First-principles data

ωB97M-V/SMD//B3LYP-D4 run on Si-Br cleavage reaction between the HF2⁻ anion and halogen-etched silicon in aqueous media (cluster model: Si(SiH3)3-Br), no additional explicit waters, 1 M etchant, associative pathway (remark: this method missed its lab check; the change with temperature is unreliable; rough, as its top isn't a saddle; with so few waters the barrier may be far off) finished: free energy of activation ΔG_act (80 °C, max. rise from reactants or any prior minimum) = 28.3 kJ mol⁻¹, base-10 logarithm of the per-bond Eyring rate in s⁻¹ at 80 °C and an etchant concentration of 1 mol L⁻¹ = 8.7
ωB97M-V/SMD//B3LYP-D4 run on NH3-facilitated water attack on cluster-modeled SiGe (Ge(SiH3)3-SiH3) with Ge-Si bond rupture in an aqueous medium, explicit solvation by 3 extra waters, 1 molar etchant, direct channel, not via an adduct (remark: this method missed its lab check; the change with temperature is unreliable; ωB97M-V's barriers for Ge and SiGe are far above those from measured etch rates) finished: free energy of activation ΔG_act (80 °C, max. rise from reactants or any prior minimum) = 196.8 kJ mol⁻¹, base-10 logarithm of the per-bond Eyring rate in s⁻¹ at 80 °C and an etchant concentration of 1 mol L⁻¹ = -16.2